Relaxed structures from a DFT study of Ge on Rh's site at the 1/2⟨110⟩ edge dislocation in Rh (Fm-3m)

They can include metastable forms and reference structures, such as a clean host or a free molecule. Learned potentials proposed many of the starting structures, and made any amorphous part.

The defect in the dipole's cell (GeRh743), relaxed in PBEsol with the first 504 atoms held:
744
Lattice="41.6992 0 0 0.0692 26.1953 2.3156 0 0 9.2623" pbc="T T T"
Rh 36.153 1.019 0.745
Rh 14 1.176 0.719
Rh 38.925 1.153 0.724
Rh 0.006 1.285 0.7
Rh 11.214 1.309 0.691
Rh 2.791 1.379 0.671
Rh 5.601 1.407 0.656
Rh 8.422 1.389 0.664
Rh 22.491 7.32 0.716
Rh 25.157 7.276 0.715
Rh 27.825 7.275 0.715
Rh 30.493 7.317 0.715
Rh 19.832 7.403 0.717
Rh 33.156 7.396 0.716
Rh 17.188 7.516 0.725
Rh 35.806 7.503 0.72
Rh 38.43 7.634 0.739
Rh 27.861 0.737 0.801
Rh 30.628 0.792 0.788
Rh 33.389 0.894 0.767
Rh 14.578 7.658 0.751
Rh 12.017 7.824 0.811
Rh 41.007 7.792 0.788
Rh 1.848 7.905 0.868
Rh 4.384 7.889 0.949
Rh 9.481 7.899 0.9
Rh 6.939 7.875 0.963
Rh 7.033 3.547 1.344
Rh 12.718 3.399 1.441
Rh 1.308 3.503 1.411
Rh 9.903 3.521 1.391
Rh 4.162 3.551 1.354
Rh 23.738 2.932 1.529
Rh 26.478 2.904 1.532
Rh 29.216 2.93 1.529
Rh 20.998 3.008 1.517
Rh 31.953 3.004 1.519
Rh 18.252 3.119 1.499
Rh 34.696 3.109 1.502
Rh 37.447 3.234 1.481
Rh 15.493 3.253 1.474
Rh 40.213 3.371 1.452
Rh 29.138 9.481 1.477
Rh 31.776 9.541 1.483
Rh 34.407 9.638 1.492
Rh 37.022 9.764 1.509
Rh 13.395 9.936 1.548
Rh 39.62 9.91 1.537
Rh 34.248 16.243 1.51
Rh 36.844 16.389 1.54
Rh 0.509 10.043 1.577
Rh 3.093 10.103 1.615
Rh 5.663 10.103 1.632
Rh 8.229 10.099 1.623
Rh 10.809 10.058 1.59
Rh 39.457 16.518 1.558
Rh 0.388 16.619 1.567
Rh 3.026 16.684 1.574
Rh 5.665 16.708 1.577
Rh 8.304 16.691 1.575
Rh 5.607 5.671 1.94
Rh 2.731 5.662 2.002
Rh 8.459 5.662 1.965
Rh 11.401 5.601 2.108
Rh 16.992 5.339 2.244
Rh 35.967 5.327 2.25
Rh 14.24 5.472 2.208
Rh 38.702 5.452 2.223
Rh 41.498 5.583 2.156
Rh 30.432 11.698 2.241
Rh 7.062 25.436 2.25
Rh 22.426 5.138 2.272
Rh 25.132 5.09 2.277
Rh 27.836 5.09 2.277
Rh 30.541 5.136 2.273
Rh 19.714 5.225 2.262
Rh 33.25 5.219 2.264
Rh 33.052 11.78 2.257
Rh 35.662 11.901 2.276
Rh 38.263 12.043 2.299
Rh 12.157 12.201 2.336
Rh 40.862 12.181 2.328
Rh 32.866 18.359 2.256
Rh 35.438 18.519 2.309
Rh 38.056 18.652 2.33
Rh 1.667 18.846 2.336
Rh 40.704 18.763 2.335
Rh 4.334 18.893 2.336
Rh 7.002 18.897 2.336
Rh 9.669 18.858 2.336
Rh 34.92 25 2.33
Rh 37.693 25.135 2.309
Rh 12.598 25.284 2.283
Rh 40.458 25.262 2.287
Rh 1.52 25.368 2.266
Rh 4.286 25.429 2.251
Rh 9.834 25.385 2.261
Rh 1.765 12.274 2.36
Rh 4.365 12.309 2.383
Rh 6.959 12.308 2.386
Rh 9.555 12.281 2.368
Rh 32.139 24.871 2.355
Rh 15.391 1.105 3.046
Rh 37.538 1.086 3.05
Rh 12.607 1.247 3.021
Rh 40.314 1.221 3.028
Rh 1.398 1.339 3
Rh 4.191 1.401 2.976
Rh 7.014 1.404 2.972
Rh 9.82 1.358 2.991
Rh 23.824 7.293 3.031
Rh 26.491 7.27 3.03
Rh 29.16 7.291 3.031
Rh 21.16 7.357 3.032
Rh 31.826 7.352 3.031
Rh 34.484 7.447 3.033
Rh 18.507 7.456 3.035
Rh 15.878 7.583 3.05
Rh 37.122 7.566 3.042
Rh 31.704 13.924 3.019
Rh 34.305 14.039 3.05
Rh 29.246 0.758 3.112
Rh 32.009 0.839 3.093
Rh 34.77 0.955 3.071
Rh 13.291 7.742 3.093
Rh 39.725 7.71 3.074
Rh 0.58 7.864 3.14
Rh 36.904 14.182 3.078
Rh 39.507 14.319 3.099
Rh 0.423 14.427 3.116
Rh 10.9 14.44 3.12
Rh 3.044 14.491 3.131
Rh 5.663 14.512 3.139
Rh 8.281 14.496 3.134
Rh 36.52 20.767 3.131
Rh 39.245 20.887 3.111
Rh 0.26 20.987 3.099
Rh 2.967 21.057 3.092
Rh 5.671 21.086 3.089
Rh 8.376 21.067 3.091
Rh 3.115 7.908 3.229
Rh 10.748 7.88 3.169
Rh 33.753 20.635 3.176
Rh 5.66 7.875 3.282
Rh 8.213 7.888 3.255
Rh 2.727 3.541 3.696
Rh 5.598 3.55 3.658
Rh 8.47 3.543 3.677
Rh 11.318 3.47 3.736
Rh 25.108 2.911 3.847
Rh 27.847 2.91 3.847
Rh 22.369 2.965 3.84
Rh 30.584 2.962 3.841
Rh 19.627 3.06 3.824
Rh 33.324 3.054 3.827
Rh 16.875 3.184 3.803
Rh 36.07 3.17 3.808
Rh 14.108 3.325 3.774
Rh 38.828 3.302 3.783
Rh 41.604 3.441 3.75
Rh 27.818 9.467 3.79
Rh 30.457 9.506 3.795
Rh 33.093 9.586 3.803
Rh 35.717 9.698 3.815
Rh 38.323 9.835 3.837
Rh 14.689 9.859 3.846
Rh 32.954 16.171 3.806
Rh 35.545 16.317 3.842
Rh 1.567 23.199 3.843
Rh 9.782 23.215 3.841
Rh 4.304 23.256 3.836
Rh 7.043 23.263 3.835
Rh 12.102 10.006 3.884
Rh 40.914 9.983 3.872
Rh 1.802 10.084 3.913
Rh 4.38 10.106 3.942
Rh 6.945 10.101 3.946
Rh 9.517 10.087 3.924
Rh 38.149 16.457 3.866
Rh 40.77 16.573 3.879
Rh 1.706 16.656 3.886
Rh 4.346 16.701 3.892
Rh 6.985 16.704 3.892
Rh 9.623 16.667 3.887
Rh 32.239 22.713 3.938
Rh 35.018 22.852 3.903
Rh 37.778 22.985 3.877
Rh 40.526 23.104 3.858
Rh 9.921 5.642 4.338
Rh 4.181 5.672 4.271
Rh 7.027 5.668 4.258
Rh 1.252 5.631 4.398
Rh 15.623 5.404 4.545
Rh 12.839 5.542 4.488
Rh 40.089 5.519 4.515
Rh 23.779 5.109 4.591
Rh 26.484 5.084 4.593
Rh 29.188 5.107 4.591
Rh 21.071 5.178 4.583
Rh 31.895 5.173 4.585
Rh 18.355 5.279 4.57
Rh 34.607 5.27 4.573
Rh 37.33 5.388 4.554
Rh 31.743 11.733 4.564
Rh 34.359 11.836 4.581
Rh 36.964 11.971 4.602
Rh 39.562 12.115 4.629
Rh 34.145 18.441 4.602
Rh 36.742 18.589 4.638
Rh 39.378 18.711 4.65
Rh 36.308 25.068 4.635
Rh 39.076 25.2 4.614
Rh 0.14 25.319 4.592
Rh 11.216 25.34 4.587
Rh 2.901 25.405 4.573
Rh 5.673 25.44 4.565
Rh 8.449 25.417 4.569
Rh 0.464 12.235 4.659
Rh 10.856 12.248 4.668
Rh 3.066 12.298 4.689
Rh 5.662 12.311 4.703
Rh 8.256 12.3 4.695
Rh 0.334 18.808 4.651
Rh 3 18.874 4.652
Rh 5.669 18.9 4.652
Rh 8.336 18.883 4.652
Rh 30.748 24.82 4.686
Rh 33.53 24.933 4.658
Rh 0.006 1.285 5.331
Rh 11.214 1.309 5.322
Rh 2.791 1.379 5.302
Rh 5.601 1.407 5.287
Rh 8.422 1.389 5.295
Rh 22.491 7.32 5.347
Rh 25.157 7.276 5.346
Rh 27.825 7.275 5.346
Rh 30.493 7.317 5.347
Rh 19.832 7.403 5.348
Rh 33.156 7.396 5.347
Rh 27.861 0.737 5.432
Rh 30.628 0.792 5.419
Rh 33.389 0.894 5.398
Rh 36.153 1.019 5.376
Rh 14 1.176 5.35
Rh 38.925 1.153 5.355
Rh 17.188 7.516 5.356
Rh 35.806 7.503 5.351
Rh 38.43 7.634 5.37
Rh 14.578 7.658 5.382
Rh 12.017 7.824 5.443
Rh 41.007 7.792 5.419
Rh 33.005 13.975 5.351
Rh 35.604 14.11 5.38
Rh 38.204 14.253 5.405
Rh 40.813 14.378 5.423
Rh 1.733 14.465 5.44
Rh 9.59 14.474 5.443
Rh 37.885 20.829 5.435
Rh 40.603 20.94 5.42
Rh 1.614 21.026 5.41
Rh 9.729 21.04 5.409
Rh 4.32 21.077 5.406
Rh 7.023 21.083 5.405
Rh 1.848 7.905 5.5
Rh 9.481 7.899 5.531
Rh 4.354 14.506 5.452
Rh 6.972 14.509 5.454
Rh 32.336 20.574 5.542
Rh 35.145 20.702 5.464
Rh 4.384 7.889 5.58
Rh 6.939 7.875 5.594
Rh 1.308 3.503 6.042
Rh 7.033 3.547 5.975
Rh 9.903 3.521 6.022
Rh 4.162 3.551 5.985
Rh 20.998 3.008 6.148
Rh 18.252 3.119 6.13
Rh 34.696 3.109 6.133
Rh 37.447 3.234 6.112
Rh 15.493 3.252 6.105
Rh 12.718 3.399 6.072
Rh 40.213 3.371 6.083
Rh 29.138 9.481 6.108
Rh 31.776 9.541 6.114
Rh 34.407 9.638 6.123
Rh 37.022 9.764 6.14
Rh 34.248 16.243 6.141
Rh 5.673 23.266 6.15
Rh 23.738 2.932 6.16
Rh 26.478 2.904 6.163
Rh 29.216 2.93 6.161
Rh 31.953 3.004 6.15
Rh 13.395 9.936 6.179
Rh 39.62 9.91 6.169
Rh 0.509 10.043 6.208
Rh 3.093 10.103 6.246
Rh 10.809 10.058 6.221
Rh 36.844 16.389 6.171
Rh 39.457 16.518 6.189
Rh 0.388 16.619 6.198
Rh 3.026 16.684 6.205
Rh 5.665 16.708 6.208
Rh 8.304 16.691 6.206
Rh 33.633 22.782 6.235
Rh 36.4 22.92 6.205
Rh 39.153 23.047 6.183
Rh 0.198 23.155 6.166
Rh 2.935 23.233 6.154
Rh 8.413 23.245 6.153
Rh 11.152 23.174 6.163
Rh 5.663 10.103 6.263
Rh 8.229 10.099 6.254
Rh 2.731 5.662 6.633
Rh 5.607 5.671 6.571
Rh 8.459 5.662 6.597
Rh 11.401 5.601 6.739
Rh 14.24 5.472 6.839
Rh 41.498 5.583 6.787
Rh 22.426 5.138 6.903
Rh 25.132 5.09 6.908
Rh 27.836 5.09 6.908
Rh 30.541 5.136 6.904
Rh 19.714 5.225 6.893
Rh 33.25 5.219 6.895
Rh 16.992 5.339 6.875
Rh 35.967 5.327 6.881
Rh 38.702 5.452 6.854
Rh 30.432 11.698 6.872
Rh 33.052 11.78 6.888
Rh 35.662 11.901 6.907
Rh 38.263 12.043 6.93
Rh 32.866 18.359 6.887
Rh 35.438 18.519 6.94
Rh 37.693 25.135 6.94
Rh 12.598 25.284 6.914
Rh 40.458 25.262 6.919
Rh 1.52 25.368 6.897
Rh 4.286 25.429 6.883
Rh 7.062 25.436 6.881
Rh 9.834 25.385 6.892
Rh 12.157 12.201 6.967
Rh 40.862 12.181 6.959
Rh 1.765 12.274 6.991
Rh 4.365 12.309 7.014
Rh 6.959 12.308 7.017
Rh 9.555 12.281 6.999
Rh 38.056 18.652 6.961
Rh 1.667 18.846 6.967
Rh 40.704 18.763 6.967
Rh 4.334 18.893 6.967
Rh 7.002 18.897 6.967
Rh 9.669 18.858 6.967
Rh 32.139 24.871 6.986
Rh 34.92 25 6.961
Rh 1.398 1.339 7.631
Rh 4.191 1.401 7.607
Rh 7.014 1.404 7.603
Rh 9.82 1.358 7.622
Rh 31.704 13.924 7.65
Rh 29.246 0.758 7.742
Rh 32.009 0.839 7.724
Rh 34.77 0.955 7.702
Rh 15.391 1.105 7.677
Rh 37.538 1.086 7.681
Rh 12.607 1.247 7.652
Rh 40.314 1.221 7.659
Rh 23.824 7.293 7.662
Rh 26.491 7.27 7.661
Rh 29.16 7.291 7.662
Rh 21.16 7.357 7.663
Rh 31.826 7.352 7.662
Rh 34.484 7.447 7.663
Rh 18.507 7.456 7.666
Rh 15.878 7.583 7.681
Rh 37.122 7.566 7.673
Rh 13.291 7.742 7.723
Rh 39.725 7.71 7.705
Rh 34.305 14.039 7.682
Rh 36.904 14.182 7.709
Rh 39.507 14.319 7.73
Rh 0.423 14.427 7.747
Rh 39.245 20.887 7.742
Rh 0.26 20.987 7.73
Rh 2.967 21.057 7.723
Rh 5.671 21.086 7.721
Rh 8.376 21.067 7.722
Rh 0.58 7.864 7.771
Rh 10.748 7.88 7.8
Rh 10.9 14.44 7.751
Rh 3.044 14.491 7.762
Rh 5.663 14.512 7.77
Rh 8.281 14.496 7.765
Rh 33.753 20.635 7.808
Rh 36.52 20.767 7.763
Rh 3.115 7.909 7.86
Rh 5.66 7.875 7.913
Rh 8.213 7.888 7.885
Rh 2.727 3.541 8.327
Rh 5.598 3.55 8.288
Rh 8.47 3.543 8.308
Rh 16.874 3.183 8.434
Rh 36.07 3.17 8.439
Rh 14.108 3.325 8.405
Rh 38.828 3.302 8.414
Rh 41.604 3.441 8.381
Rh 11.318 3.469 8.366
Rh 27.818 9.467 8.421
Rh 30.457 9.506 8.426
Rh 33.093 9.586 8.434
Rh 35.717 9.698 8.446
Rh 32.954 16.171 8.437
Rh 25.108 2.911 8.478
Rh 27.847 2.91 8.478
Rh 22.369 2.965 8.471
Rh 30.584 2.962 8.472
Rh 19.627 3.06 8.455
Rh 33.324 3.054 8.457
Rh 38.323 9.835 8.468
Rh 14.689 9.859 8.477
Rh 12.102 10.006 8.515
Rh 40.914 9.983 8.503
Rh 1.802 10.084 8.544
Rh 35.545 16.317 8.473
Rh 38.149 16.457 8.497
Rh 40.77 16.573 8.51
Rh 1.706 16.656 8.517
Rh 4.346 16.701 8.523
Rh 6.985 16.704 8.523
Rh 9.623 16.667 8.518
Rh 35.018 22.852 8.534
Rh 37.778 22.985 8.508
Rh 40.526 23.104 8.489
Rh 1.567 23.199 8.474
Rh 9.782 23.215 8.472
Rh 4.304 23.256 8.467
Rh 7.043 23.263 8.466
Rh 4.38 10.106 8.573
Rh 6.945 10.101 8.577
Rh 9.517 10.087 8.555
Rh 32.239 22.713 8.569
Rh 4.181 5.672 8.902
Rh 7.027 5.668 8.889
Rh 1.251 5.631 9.029
Rh 9.921 5.642 8.969
Rh 12.839 5.542 9.119
Rh 40.089 5.519 9.145
Rh 23.779 5.109 9.221
Rh 26.484 5.084 9.224
Rh 29.188 5.107 9.222
Rh 21.071 5.178 9.214
Rh 31.895 5.173 9.216
Rh 18.355 5.279 9.201
Rh 34.607 5.27 9.204
Rh 15.623 5.404 9.176
Rh 37.33 5.388 9.185
Rh 31.743 11.733 9.195
Rh 34.359 11.836 9.212
Rh 36.964 11.971 9.233
Rh 34.145 18.441 9.233
Rh 39.076 25.2 9.245
Rh 0.14 25.319 9.223
Rh 11.216 25.34 9.218
Rh 2.901 25.405 9.204
Rh 5.673 25.44 9.196
Rh 8.449 25.417 9.2
Rh 39.562 12.115 9.259
Rh 0.464 12.235 9.29
Rh 10.856 12.248 9.299
Rh 3.066 12.298 9.32
Rh 5.662 12.311 9.334
Rh 8.256 12.3 9.326
Rh 36.742 18.589 9.269
Rh 39.378 18.711 9.28
Rh 0.334 18.808 9.282
Rh 3 18.874 9.282
Rh 5.669 18.9 9.283
Rh 8.336 18.883 9.282
Rh 30.748 24.82 9.317
Rh 33.53 24.933 9.288
Rh 36.308 25.068 9.266
Rh 33.005 13.975 9.982
Rh 35.604 14.11 10.011
Rh 38.204 14.253 10.035
Rh 1.614 21.026 10.041
Rh 9.729 21.04 10.04
Rh 4.32 21.078 10.036
Rh 7.023 21.083 10.036
Rh 40.813 14.378 10.054
Rh 1.733 14.465 10.071
Rh 4.354 14.506 10.083
Rh 6.972 14.509 10.085
Rh 9.59 14.474 10.074
Rh 35.145 20.702 10.095
Rh 37.885 20.829 10.066
Rh 40.603 20.94 10.051
Rh 32.336 20.574 10.173
Rh 36.4 22.92 10.836
Rh 39.153 23.047 10.813
Rh 0.198 23.155 10.796
Rh 2.935 23.233 10.785
Rh 8.413 23.245 10.784
Rh 11.152 23.174 10.794
Rh 5.673 23.266 10.781
Rh 33.633 22.782 10.866
Rh 16.784 1.03 0.742
Rh 25.085 0.739 0.801
Rh 22.315 0.793 0.79
Rh 19.551 0.899 0.766
Rh 23.926 16.085 1.424
Rh 29.073 16.067 1.429
Rh 21.224 9.546 1.483
Rh 23.86 9.484 1.476
Rh 26.498 9.464 1.473
Rh 18.596 9.646 1.495
Rh 15.986 9.781 1.516
Rh 21.348 16.114 1.472
Rh 31.658 16.116 1.468
Rh 18.768 16.241 1.512
Rh 16.178 16.406 1.54
Rh 13.567 16.535 1.559
Rh 10.94 16.633 1.568
Rh 22.65 18.3 2.107
Rh 25.211 18.307 2.07
Rh 27.781 18.286 2.088
Rh 22.576 11.702 2.238
Rh 25.194 11.667 2.226
Rh 27.811 11.664 2.228
Rh 30.324 18.261 2.168
Rh 19.957 11.782 2.257
Rh 17.349 11.912 2.278
Rh 14.753 12.064 2.305
Rh 20.116 18.327 2.304
Rh 17.581 18.531 2.315
Rh 14.972 18.669 2.336
Rh 12.329 18.78 2.336
Rh 18.156 25.002 2.327
Rh 15.37 25.153 2.306
Rh 23.728 24.789 2.386
Rh 26.548 24.77 2.397
Rh 29.356 24.786 2.383
Rh 20.938 24.871 2.358
Rh 21.309 13.922 3.021
Rh 23.909 13.879 2.985
Rh 26.504 13.863 2.975
Rh 29.1 13.87 2.988
Rh 26.475 0.733 3.118
Rh 20.934 0.841 3.094
Rh 23.699 0.76 3.112
Rh 18.168 0.963 3.07
Rh 18.71 14.042 3.051
Rh 16.114 14.198 3.08
Rh 13.513 14.338 3.102
Rh 16.528 20.782 3.138
Rh 13.799 20.906 3.113
Rh 11.085 21.004 3.098
Rh 19.31 20.639 3.188
Rh 22.229 20.54 3.343
Rh 30.874 20.53 3.302
Rh 25.133 20.512 3.412
Rh 27.963 20.499 3.41
Rh 25.221 16.076 3.728
Rh 27.788 16.067 3.732
Rh 22.541 9.51 3.795
Rh 25.179 9.469 3.789
Rh 19.909 9.591 3.805
Rh 17.289 9.71 3.82
Rh 22.649 16.093 3.757
Rh 30.366 16.08 3.762
Rh 20.062 16.164 3.815
Rh 17.476 16.327 3.845
Rh 14.876 16.473 3.869
Rh 12.256 16.589 3.88
Rh 20.83 22.712 3.941
Rh 18.041 22.861 3.907
Rh 15.276 23.003 3.878
Rh 12.524 23.125 3.856
Rh 23.68 22.635 3.999
Rh 26.551 22.628 4.026
Rh 29.412 22.627 3.992
Rh 23.957 18.295 4.399
Rh 26.51 18.301 4.38
Rh 29.059 18.265 4.438
Rh 23.886 11.679 4.546
Rh 26.503 11.659 4.541
Rh 29.121 11.676 4.549
Rh 21.416 18.296 4.511
Rh 31.594 18.293 4.53
Rh 21.266 11.741 4.561
Rh 18.651 11.842 4.582
Rh 16.051 11.988 4.607
Rh 13.456 12.138 4.636
Rh 18.872 18.446 4.612
Rh 16.284 18.603 4.646
Rh 16.759 25.082 4.634
Rh 13.983 25.222 4.61
Rh 13.654 18.729 4.651
Rh 11 18.823 4.652
Rh 22.329 24.817 4.692
Rh 25.133 24.773 4.71
Rh 27.956 24.77 4.708
Rh 19.543 24.937 4.658
Rh 22.611 13.894 5.316
Rh 25.21 13.866 5.292
Rh 27.802 13.862 5.295
Rh 30.402 13.89 5.318
Rh 25.086 0.74 5.432
Rh 22.315 0.794 5.42
Rh 19.552 0.898 5.397
Rh 16.782 1.033 5.374
Rh 20.007 13.976 5.355
Rh 17.412 14.124 5.381
Rh 14.816 14.273 5.408
Rh 12.208 14.395 5.427
Rh 15.161 20.848 5.439
Rh 12.441 20.959 5.421
Rh 17.908 20.714 5.476
Rh 20.737 20.58 5.554
Rh 23.698 20.515 5.702
Rh 26.54 20.503 5.736
Rh 29.401 20.504 5.69
Rh 26.507 16.072 6.044
Rh 21.224 9.547 6.114
Rh 23.861 9.485 6.107
Rh 26.498 9.466 6.105
Rh 18.596 9.646 6.127
Rh 15.988 9.784 6.147
Rh 21.36 16.116 6.092
Rh 23.944 16.066 6.055
Rh 29.076 16.067 6.06
Rh 31.66 16.116 6.099
Rh 18.775 16.251 6.149
Rh 16.184 16.406 6.177
Rh 13.57 16.536 6.191
Rh 10.941 16.634 6.2
Rh 19.437 22.785 6.242
Rh 16.658 22.934 6.207
Rh 13.899 23.067 6.182
Rh 25.114 22.631 6.336
Rh 27.979 22.622 6.332
Rh 22.245 22.653 6.286
Rh 30.834 22.656 6.277
Rh 22.711 18.259 6.716
Rh 25.23 18.3 6.698
Rh 27.789 18.288 6.716
Rh 30.327 18.262 6.8
Rh 22.575 11.701 6.869
Rh 25.192 11.671 6.859
Rh 27.811 11.665 6.86
Rh 19.958 11.78 6.888
Rh 17.352 11.918 6.911
Rh 14.754 12.065 6.936
Rh 20.192 18.365 6.897
Rh 17.611 18.531 6.947
Rh 15.369 25.153 6.938
Rh 14.981 18.669 6.963
Rh 12.333 18.78 6.967
Rh 23.726 24.788 7.017
Rh 26.545 24.768 7.027
Rh 29.356 24.786 7.014
Rh 20.936 24.87 6.99
Rh 18.15 25.009 6.962
Rh 21.309 13.931 7.649
Rh 23.911 13.873 7.618
Rh 26.503 13.867 7.608
Rh 29.1 13.871 7.62
Rh 26.475 0.733 7.749
Rh 20.934 0.841 7.725
Rh 23.698 0.76 7.743
Rh 18.169 0.962 7.701
Rh 18.707 14.034 7.679
Rh 16.114 14.2 7.712
Rh 13.513 14.338 7.733
Rh 13.801 20.906 7.744
Rh 11.085 21.004 7.73
Rh 19.299 20.643 7.813
Rh 16.532 20.78 7.769
Rh 30.876 20.531 7.933
Rh 22.254 20.51 7.962
Rh 25.124 20.511 8.042
Rh 27.959 20.5 8.042
Rh 22.541 9.511 8.426
Rh 25.179 9.47 8.42
Rh 19.909 9.591 8.436
Rh 22.641 16.095 8.385
Rh 25.214 16.087 8.362
Rh 27.786 16.068 8.364
Rh 30.365 16.082 8.394
Rh 20.065 16.155 8.44
Rh 17.288 9.71 8.45
Rh 17.483 16.334 8.476
Rh 14.878 16.473 8.499
Rh 12.257 16.59 8.511
Rh 18.047 22.86 8.541
Rh 15.278 23.003 8.509
Rh 12.525 23.124 8.488
Rh 23.681 22.64 8.637
Rh 29.413 22.626 8.623
Rh 20.845 22.696 8.577
Rh 26.546 22.627 8.654
Rh 23.902 18.318 9.037
Rh 26.495 18.302 9.015
Ge 21.415 18.327 9.132
Rh 29.047 18.266 9.068
Rh 21.265 11.742 9.194
Rh 23.884 11.679 9.179
Rh 26.502 11.662 9.173
Rh 29.121 11.677 9.18
Rh 18.651 11.841 9.215
Rh 16.05 11.986 9.238
Rh 31.59 18.294 9.161
Rh 13.983 25.221 9.241
Rh 13.455 12.137 9.267
Rh 18.932 18.454 9.251
Rh 16.299 18.604 9.274
Rh 13.667 18.728 9.282
Rh 11.005 18.823 9.283
Rh 22.329 24.82 9.321
Rh 25.135 24.776 9.341
Rh 27.955 24.77 9.338
Rh 19.547 24.933 9.289
Rh 16.758 25.082 9.265
Rh 22.609 13.896 9.946
Rh 25.205 13.873 9.924
Rh 27.799 13.865 9.927
Rh 30.401 13.891 9.949
Rh 20.008 13.976 9.981
Rh 17.413 14.121 10.011
Rh 14.816 14.271 10.039
Rh 12.207 14.395 10.058
Rh 17.907 20.712 10.106
Rh 15.165 20.847 10.069
Rh 12.443 20.958 10.051
Rh 20.749 20.534 10.198
Rh 23.714 20.537 10.35
Rh 29.405 20.505 10.319
Rh 26.542 20.502 10.367
Rh 26.499 16.078 10.672
Rh 16.657 22.933 10.838
Rh 13.899 23.067 10.813
Rh 22.243 22.654 10.915
Rh 30.834 22.656 10.909
Rh 19.436 22.779 10.868
Rh 25.128 22.637 10.969
Rh 27.98 22.622 10.961
